Calculated properties

Crystal & System & Method & Remark & Result \\
\hline
bare Mo(110) slab & MoO2Cl2 adsorbed on a full inhibitor layer of diethyl sulfide (bound by Et2S → C2H5S* + C2H5*; 2.6 per nm²), less one molecule per cell,, 1.54 nm² of surface per supercell & rev-vdW-DF2//r²SCAN+rVV10 & not checked against measurements; the reference layer relaxed to a lower form & molecular adsorption energy (negative if bound) -4.07 eV \\
the gas-phase dissociation HfCp(OMe)⁺ → HfCp + OCH3⁺ (rearranged) & - & ωB97M-V//ωB97X-D3(BJ) & not checked against measurements & dissociation energy at 0 K 6.46 eV \\
SiH* on Ir(211) & slab area 1.09 × 10⁻¹⁴ cm² per cell & RPBE//rev-vdW-DF2 & lies above a mixture of thinner and denser layers in rev-vdW-DF2 & mean formation energy per adsorbate (12.8 per nm², against SiH4(g) and H2(g)) -1.10 eV \\
the aqueous cleavage of the Si-Si bond of SiH(SiH3)2-SiH3 (a cluster model of silicon) by HO2⁻ (keeping its O-O bond) & 3 further explicit waters, etchant at 1 mol/L, associative path & DLPNO-CCSD(T)/CBS//B3LYP-D4 plus ωB97M-V/SMD solvation & this method missed its lab check & Gibbs energy barrier at 25 °C (largest rise from the reactants or any minimum reached first) 91.1 kJ/mol; log10 of the Eyring rate per bond in s⁻¹ (25 °C, 1 mol/L of etchant) -3.2 \\
a parallel bilayer of H-MoTe2 midway between AbA BcB and AbA CaC stacking & at +1% biaxial strain, sites lettered from the bottom, anions in capitals & r²SCAN+rVV10 & not checked against measurements & energy relative to AbA BcB stacking 19.44 meV per unit cell; interlayer spacing between the facing atomic planes 3.682 Å \\
CoCl2(10-14) & reaction Co(NMe3)* + 2 Cl* → Co vacancy + CoCl2(NMe3)(g) at a top Co atom (originally bonded to 5 Cl), 1.49 nm² cell & rev-vdW-DF2//r²SCAN+rVV10 & not checked against measurements & desorption energy of the etch product 1.86 eV \\
amorphous oxide with a metal composition of In:Ga:Zn = 2:3:1 & O atom (bonded to 3 Ga; 2.87 Å from the defect) at an O vacancy (charge +2; the missing O was bonded to 1 In, 2 Ga and 1 Zn; nearest metals Ga at 1.9 Å, Ga at 2.2 Å, Zn at 2.3 Å, In at 2.7 Å and Ga at 3.0 Å) & r2SCAN & not checked against measurements; a learned potential made the glass; without the cell's charged background, about 0.2 eV higher per unit of positive charge; with the core hole its sign may differ & initial-state O 1s binding-energy shift (relative to its element's mean in the defect-free film) 0.26 eV; initial-state O 1s binding-energy shift (relative to the same atom without the defect) -0.23 eV \\
reaction Co(iPr-amd)* → Co* + iPr-amd* on Si-terminated CoSi2(111) & iPr-amd: N,N'-diisopropylacetamidinate & rev-vdW-DF2 & the saddle has no imaginary mode on a rigid slab & Co-N distance in the transition state (breaking bond) 2.51 Å; net Bader charge on the adsorbate in the transition state -0.87 e; zero-point correction to the forward barrier -0.02 eV \\